First-principles data

When Ag6RhF8 (R-3m) is calculated with r²SCAN, the volume is 14.2 Å³ per atom.
When Ca3NiCu8 (R-3m) is calculated with r²SCAN, the bulk modulus is 90 GPa.